Simulation summary

| Formula | Symmetry | System | Method | Remark | Average electron effective mass [m₀] | measured |
|---|---|---|---|---|---|---|
| high tridymite (SiO2) | - | - | r²SCAN | - | 0.60 | SiO2 (amorphous): electron mass 0.5 m_e (film, tunnelling effective mass, thermally grown thin oxide, Fowler-Nordheim tunnelling) |
| C3Cl3N3 | C2/c, no. 15 | at 2 gigapascals | HSE06+D3 | - | 1.98 | - |
| Zn6STe5 | P3m1, no. 156 | - | r²SCAN | - | 0.19 | - |
| CsSbTe2 | R3m, no. 160 | under +2.4% shear between [0001] and [11-20] | DFT-LDA | - | 0.14 | - |
| SnI3Br | Pmn2_1, no. 31 | - | r2SCAN+D3(BJ) | doubtful | 1.70 | - |
| SnSiO4 | P312 | P312 order with 88% unlike pairs | GGA-PBEsol | - | 0.66 | - |
| Li2SnBr6 | P-31m, no. 162 | - | vdW-DF | - | 0.56 | - |
| GeO2 | I4/m, no. 87 | - | r²SCAN | - | 0.34 | - |
| davemaoite (CaSiO3) | Pm-3m, no. 221 | -1.5% (001) biaxial strain | TPSS | - | 0.41 | - |
| Ag2CdGeTe3Se | Cm, no. 8 | - | HISS | - | 0.10 | - |
| MgSbTe2I | C2/m, no. 12 | - | GGA-PBEsol | - | 0.25 | - |
| AgAlP2SeS5 | P1, no. 1 | - | TASK | doubtful | 0.73 | - |
| Cs3SbF6 | R3, no. 146 | - | MS-PBEl | doubtful | 1.47 | - |
| SrNb2O6 | P-31m, no. 162 | at 7.5 gigapascals | GGA-PBEsol | - | 1.40 | - |
| Cu2SO3 | P2_1/c, no. 14 | +1.6% equibiaxial strain in (010), other strain components zero | GGA-PBEsol | - | 1.86 | - |
| Cd3GeS3Te | Amm2, no. 38 | - | GGA-PBEsol | - | 0.40 | - |
| C4H4N8 | P2_1/c, no. 14 | - | PBEsol+D3(BJ) | - | 1.73 | - |
| ScHI2 | R3m, no. 160 | under +1.5% shear between [1-100] and [0001] | rVV10 | doubtful: the result may have an error that comes from the set-up or the analysis | 1.04 | - |
| Sr2SiO4 | I4/mmm | - | r²SCAN | - | 0.54 | - |
| BiSbSe3 | - | sheet | GGA-PBEsol | - | 0.11 | - |
| Pb2Cd3S3Se2 | R3m | - | SOGGA | - | 0.21 | - |
| Cu3AgNb4O12 | P1, no. 1 | at 2.5 gigapascals | rMS-RPBEl | - | 0.96 | - |
| nitronium nitrate (N2O5) | - | at 1 gigapascals | r2SCAN+D4 | - | 7.85 | - |
| ordered Hf0.25Zr0.75S0.75Se1.25 | Cm, no. 8 | - | EV93 | doubtful | 0.59 | - |
| Hf3Br2Cl4 | P3m1, no. 156 | - | DFT-LDA | - | 0.57 | - |
| Pb3ZnS2Se2 | P3m1 | - | r²SCAN | - | 0.53 | - |
| RhPS | Pmn2_1, no. 31 | - | r²SCAN | - | 0.47 | - |
| ordered Mg0.5Zn0.5Ag2SiS4 | Amm2, no. 38 | - | SOGGA11 | - | 0.24 | - |
| ZrSiS4 | I4_1/a, no. 88 | - | GGA-PBEsol | - | 0.40 | - |
| BaSiP2O8 | C2/m, no. 12 | - | mTASK | - | 0.56 | - |
| Mg4ZnCdO6 | C2, no. 5 | uniaxial strain ∥ [010]: +2%, transverse dimensions constant | GGA-PBEsol | - | 0.27 | - |
| KGaBr6 | P1 | - | r²SCAN | doubtful: the k-points may have missed a band edge, or a crossing of bands | 2.28 | - |